Calculated properties

GaAs, vacancy-Sn pair (V_Ga–Sn_Ga), charge -2, atom: As with 2 Ga at 2.45 Å and 1 Sn at 2.59 Å, 2.1 Å from the defect
functional: HSE06 ΔSCF on r2SCAN geometries
remark: such values missed their lab check; one k-point can split like atoms by about 0.3 eV
change in arsenic 3d binding energy from its perfect-crystal value: -0.71 eV

CuAu-type In₀.₅Ga₀.₅As, vacancy-vacancy pair (V_Ga–V_As), In and Ga in alternate (001) planes (the real alloy is mostly random), charge -2, atom: As with 1 Ga at 2.42 Å and 2 In at 2.59 Å, 2.3 Å from the defect
functional: r2SCAN ΔSCF
remark: such values missed their lab check; one k-point can split like atoms by about 0.3 eV
change in arsenic 3d binding energy from its perfect-crystal value: -1.08 eV
initial-state As 3d binding-energy shift with respect to the pristine crystal: -1.07 eV
final-state contribution to the As 3d core-level shift relative to the perfect crystal: -0.01 eV